Computed values

We ran r2SCAN+rVV10 on tBuOH adsorbed on bare TiN(100) (molecular adsorption, coverage 0.86 nm⁻²) and found that its net Bader charge on the adsorbate is -0.04 e and its work function change on adsorption is -0.59 eV.
When C adatom on Ru(101̄5) already carrying 8.9 CO species/nm² (periodic surface cell of 1.35 square nanometres) is calculated with rev-vdW-DF2 (remark: the search may have missed a lower arrangement of the layer), the net Bader charge on the adsorbate is -0.75 e, the work function change on adsorption is -0.07 eV and the highest harmonic wavenumber of the adsorbate is 613 cm-1.
When SiH₄ adsorbed on a bare In₀.₅Ga₀.₅As(110) slab (molecular adsorption, coverage 0.69 nm⁻²) is calculated with r2SCAN+rVV10 (remark: the alloy is an ordered stand-in), the net Bader charge on the adsorbate is 0.00 e and the vacuum level shift on adsorption is -0.18 eV.
We ran r2SCAN+rVV10 on trisilylamine adsorbed on AlN(0001), with NH2 on three in four of the top Al atoms and NH3 on the rest (molecular adsorption, coverage 1.00 nm⁻²) (remark: the slab has an unscreened polarization field) and found that its net Bader charge on the adsorbate is -0.01 e and its vacuum level shift on adsorption is 0.21 eV.
When Al(CH3)3 adsorbed on Al/Ni-terminated NiAl(110) precovered with 1.2 iPr-amd per nm² (1.64 nm² cell, iPr-amd: N,N'-diisopropylacetamidinate) is calculated with rev-vdW-DF2, the net Bader charge on the adsorbate is -0.18 e, the work function change on adsorption is 0.07 eV and the highest harmonic wavenumber of the adsorbate is 3005 cm-1.
When cyclo[CCHCH2CHCHCHCHCH] adsorbed on Cu(111) is calculated with rev-vdW-DF2, the net Bader charge on the adsorbate is -0.62 e, the work function change on adsorption (one adsorbate per 0.9 nm²) is -0.96 eV and the highest harmonic wavenumber of the adsorbate is 3043 cm-1.
We ran r2SCAN+rVV10 on MeNH2 adsorbed on bare Rh(111) (molecular adsorption, coverage 1.01 nm⁻²) and found that its net Bader charge on the adsorbate is 0.18 e and its work function change on adsorption is -1.05 eV.
When HfCl₄/GaN(101̄0)-(NH₂,H) with one NH₂ on every top Ga and one H on every top N (molecular adsorption, coverage 1.01 nm⁻²) is calculated with r2SCAN+rVV10, the net Bader charge on the adsorbate is -0.16 e and the vacuum level shift on adsorption is 2.05 eV.